Computed values

LuAl₃ [No. 221], C interstitial (Cᵢ)
functional: RPBE + defect scattering theory
remark: not checked against measurements
dρ_0/dc (c → 0): 11.5 μΩ cm per at.%